Within r2SCAN+rVV10, orthorhombic Mg3Te2Se (space group Cmc2_1, #36) is found to have a mass density of 3.67 g/cc, a formation energy ΔEcp relative to the most competing phases of 13 meV/atom and a crystal binding energy relative to isolated atoms of 3.36 eV atom⁻¹.
Within r²SCAN, the (110) surface of Cr (space group Im-3m) is found to have a meta-GGA (r2SCAN) adsorption energy for *H of -0.87 eV, a meta-GGA (r2SCAN) adsorption energy for *N of -1.63 eV and a hydrogen adsorption energy minus nitrogen adsorption energy with the r2SCAN meta-GGA functional of 0.75 eV.
Within r2SCAN+rVV10, LiNbO3-type ReLiO3(01-12) is found to have a surface energy σ of 1.3 J/m^2.
Within HSE, TbAsO4 (space group I41/amd) (remark: 4f levels left out) is found to have a theoretical band gap of 6.1 eV.
Within G0W0@r2SCAN, Sn2Nb2O7 (space group C2/m) (start: r²SCAN) is found to have a minimum direct G0W0 band gap (r2SCAN starting point) of 3.36 eV and a direct QP gap minus fundamental QP gap (G_0W_0 from r2SCAN) of 0.22 eV.
monoclinic CdHg2S3 (space group Cc, #9) was studied in HSE, where its theoretical band gap equals 0.9 eV.
cubic MnK6F8 (space group Fm-3m, #225) was studied in r2SCAN+U, where its mean atomic volume equals 19 A^3/atom.
trigonal Sr24BiSb7B8O24 (space group P-3m1, #164) was studied in r2SCANh, where its mean atomic volume equals 21 A^3/atom.